{"formula": "AgZn₂AlTe₄", "sg": "No. 31", "case": "temperature: 300, mass of: Al, mass: 114.8", "xc": "Boltzmann equation in PET-MAD, on a structure that the potential relaxed and DFT didn't, with Al's mass set to 114.8", "average lattice thermal conductivity at room temperature from the Boltzmann transport equation (machine-learned potential, mass of one element changed) [W/m·K]": 5.32, "largest principal value of the MLIP-BTE lattice thermal conductivity tensor at room temperature after mass substitution on one element [W/m·K]": 5.68, "smallest eigenvalue of κ_lat (MLIP, phonon BTE, T = 300 K, one element's mass altered) [W/m·K]": 5.01, "ratio of κph along the most conductive direction to that along the least conductive at room temperature with one element assigned a different mass (Boltzmann transport, ML force field)": 1.14, "MLIP-BTE mean phonon thermal conductivity κph at room temperature with no isotopic disorder and the atomic mass of one element replaced [W/m·K]": 5.38, "MLIP-BTE average phonon linewidth normalized by frequency at room temperature with mass substitution on one element [%]": 1.3}